Task: estimate the r2SCAN+rVV10 result for substitutional Mn on the Ni site in Fe2 N1 Ni1 Zn1 (P4/mmm, No. 123) (doped with 25% manganese).
Answer: average DOS within approximately ±0.4 eV of the Fermi level 0.500 states/eV per atom, spin polarization around the Fermi energy -61.63 %, total magnetization of the cell 23.32 μ_B and largest local spin magnetic moment μ$_{spin}$ 3.133 μ_B

Task: estimate the HISS result for the Hf1 In1 Pd1(10$\bar{1}$0) surface (P$\bar{6}$2m, No. 189) (19.7 Å thin film).
Answer: theoretical energy band gap 0.00 eV

Task: estimate the PET-MAD-S 1.6 (machine-learned potential) result for Br5 Fr2 Na3 (C2/m, No. 12) (remark: without LO-TO splitting).
Answer: highest phonon wavenumber at q = 0 (without LO–TO splitting) 161 cm-1

Task: estimate the GAM result for Ag3 Au2 Zn6 (C2/m, No. 12) (remark: doubtful).
Answer: average DOS within approximately ±0.4 eV of the Fermi level 0.297 states/eV per atom

Task: estimate the DFT-PBEsol result for the At5 K4 Na1(11$\bar{2}$0) surface (R$\bar{3}$m, No. 166) (10.0 Å thin film).
Answer: theoretical energy band gap 2.77 eV

Task: estimate the DFT-r2SCAN result for Bi substituting for Si (next to 1 Co, 7 Sc and 1 Si) in Sc2CoSi2 (C2/m) (12.5% Bi).
Answer: average DOS within approximately ±0.4 eV of the Fermi level 0.621 states/eV per atom

Task: estimate the DFT-PBEsol result for the (110) surface of Ag4Sn (I4/m) (9.2 Å film).
Answer: specific surface energy 1.09 J/m²

Task: estimate the MACE-MPA-0 (machine-learned potential) result for Sn substituting for V in Ta5VCN5 (P3m1) (1 in 4).
Answer: substitution energy 4.10 eV

Q: What does DFT-HSE06 give for a (111) film of La6In2N (about 12 Å thick (on the ordered crystal's own axes), with Tl for the outermost In)?
A: The average DOS within approximately ±0.2 eV of the Fermi level is 0.847 states/eV per atom.

Q: What does SevenNet-l3i5 (machine-learned potential) give for O1 Sr2 Te1 (Cmcm, No. 63)?
A: The volume per atom is 29.0 Å³/atom.

Task: estimate the DFT-PBEsol result for the double perovskite LiLa$_{2}$ReO$_{6}$(0 1 0) surface (8.5 Å thin film).
Answer: conduction band minimum below the vacuum level 4.23 eV

Task: estimate the DFT-r2SCAN result for substitutional Si on the O site (4-fold site) in barium zirconate (I4/mcm, No. 140) (1-in-24 replacement).
Answer: total magnetization of the cell 2 μ_B and largest local spin magnetic moment μ$_{spin}$ 0.743 μ_B

Task: estimate the DFT-r2SCAN result for As1 In2 Sb1 (Pm, No. 6).
Answer: lattice parameter a 6.332 angstrom, lattice parameter b 4.477 angstrom and unit-cell parameter c 13.44 angstrom

Q: What does HISS give for Ga4 S1 Se3 (Cm, No. 8) (remark: doubtful: it includes the strain energy of another functional's geometry)?
A: The energy relative to the composition-weighted average of GaSe and GaS in their R3m forms is 5.851 meV atom⁻¹.

Task: estimate the WC result for substitutional Se on the Te site (site 2 of 3) in Sc5 Te8 (C2/m, No. 12) (1-in-16 replacement).
Answer: average DOS within approximately ±0.4 eV of the Fermi level 0.299 states/eV per atom

Q: What does vdW-DF give for Ba6ScPbO2 (Fm-3m) (remark: doubtful: the average over energy may be far from the value at the Fermi level itself, and can even change the other way)?
A: The average DOS within approximately ±0.4 eV of the Fermi level is 1.121 states/eV per atom.

Q: What does vdW-DF-cx give for the (11-20) surface of Hf2ZrN2 (R3m) (6.4 Å film) (remark: doubtful: it includes the strain energy of another functional's geometry)?
A: The specific surface energy is 2.73 J/m².

Q: What does DFT-HSE06 give for the Li1 P1 Sr1(11$\bar{2}$0) surface (P$\bar{6}$m2, No. 187) (6.4 Å thin film)?
A: The theoretical energy band gap is 0.69 eV.

Task: estimate the DFT-HSE06 result for Cd1 Se2 Zn1 (Pmn2$_{1}$, No. 31).
Answer: volume per atom 25.9 Å³/atom

Q: What does mBEEF give for substitutional Se on the N site (next to 1 Al, 2 Ga and 1 Sc) in Al1 Ga2 N4 Sc1 (Amm2, No. 38) (1-in-16 replacement) (remark: doubtful: it includes the strain energy of another functional's geometry)?
A: The substitution energy is 3.31 eV.

Task: estimate the DFT-PBEsol result for a neutral Ar interstitial in Tl2ZrSe3 (P21/m) (24-atom cell, from the pure elements).
Answer: formation enthalpy 2.33 eV

Task: estimate the DFT-PBEsol result for Nb1 Sb1 Ti1 (P4/nmm, No. 129).
Answer: average DOS within approximately ±0.2 eV of the Fermi level 0.596 states/eV per atom, arithmetic mean of the Voigt and Reuss shear moduli 82.30 GPa, Young's modulus (Voigt–Reuss–Hill average) 208.3 GPa, single-crystal elastic constant C11 230.0 GPa, single-crystal elastic constant C12 103.8 GPa and single-crystal elastic constant C13 92.09 GPa

Task: estimate the DFT-PBEsol result for lanthanum lutetium oxide (P3m1, No. 156).
Answer: volume per atom 14.3 Å³/atom

Q: What does DFT (LDA) give for a neutral P monovacancy (site 4 of 4) in As1 Ga1 In2 P2 (Pm, No. 6) (24-atom simulation cell, with respect to the elemental phases) (remark: doubtful: it includes the strain energy of another functional's geometry)?
A: The formation enthalpy is 2.70 eV.

Q: What does DFT-r2SCAN give for a neutral Pd-on-Mn antisite defect in Hf1 Mn1 Pd6 (P4/mmm, No. 123) (32-atom simulation cell, with respect to the elemental phases)?
A: The formation enthalpy is 1.50 eV.

Task: estimate the MACE-MPA-0 (machine-learned potential) result for Cu2Pt3Ag4 (Imm2).
Answer: volume per atom 15.9 Å³/atom

Q: What does r2SCAN+D3(BJ)+SOC give for a neutral In monovacancy (site 1 of 3) in Ga1 In3 P2 Sb2 (Pm, No. 6) (32-atom supercell)?
A: The average DOS within approximately ±0.4 eV of the Fermi level is 0.163 states/eV per atom.

Task: estimate the DFT-r2SCAN result for N1 Pt1 V3 (C2/m, No. 12).
Answer: average DOS within approximately ±0.2 eV of the Fermi level 0.805 states/eV per atom

Task: estimate the DFT (LDA) result for W substituting for Hg in zinc-blende HgSe (F-43m) (1 in 16) (remark: doubtful: it includes the strain energy of another functional's geometry).
Answer: substitution energy 2.58 eV

Q: What does DFT-r2SCAN give for substitutional Ag on the Ni site in Ni1 Ti2 (Fd$\bar{3}$m, No. 227) (1-in-8 replacement)?
A: The average DOS within approximately ±0.4 eV of the Fermi level is 1.201 states/eV per atom.

Task: estimate the WC result for substitutional P on the As site in As2 Cu1 Fe2 H2 O10 (P$\bar{1}$, No. 2) (1-in-4 replacement) (remark: not the ground state; doubtful).
Answer: total magnetization of the cell 18 μ_B and largest local spin magnetic moment μ$_{spin}$ 4.037 μ_B

Q: What does MACE-MPA-0 (machine-learned potential) give for Al1 Ga1 In2 N2 P2 (P1, No. 1)?
A: The formation energy per atom is -0.24 eV per atom.